Simulation summary

DFT-PBE predicts that HfGeN2 (P4/mmm) has a lowest ω$_{opt}$(Γ) (< 0 if imaginary) of -137.9 cm⁻¹.

PET-OMAD-S (machine-learned potential) gives CdGePSb (No. 160) a lowest ω$_{opt}$(Γ) (< 0 if imaginary) of 46.65 cm⁻¹.

DFT-PBE gives HfTi$_3$ (No. 123) (+4.5% shear strain between [110] and [001]) a lowest ω$_{opt}$(Γ) (< 0 if imaginary) of 95.14 cm⁻¹.

PET-OMat-S (machine-learned potential) predicts that a sheet of Zn2NBr (+2% biaxial strain in its plane) has a lowest ω$_{opt}$(Γ) (< 0 if imaginary) of 67.65 cm⁻¹.

PET-OMat-S (machine-learned potential) gives BSbGaAl$_2$As$_5$ (No. 160) a lowest ω$_{opt}$(Γ) (< 0 if imaginary) of 14.52 cm⁻¹.

DFT-PBE predicts that HfMo$_3$N$_4$ (No. 10) has a lowest ω$_{opt}$(Γ) (< 0 if imaginary) of -106.1 cm⁻¹.

DFT-PBE gives rock salt CaS (No. 225) (+1.5% biaxial strain in the (001) plane) a lowest ω$_{opt}$(Γ) (< 0 if imaginary) of 191.5 cm⁻¹, an average ε$_∞$ of 4.975, an orientationally averaged refractive index in the long-wavelength limit of 2.230 and a Δn (n$_e$ − n$_o$) of 0.011.

PET-OMat-S (machine-learned potential) gives CuNiTe$_2$ (No. 166) a lowest ω$_{opt}$(Γ) (< 0 if imaginary) of 67.78 cm⁻¹.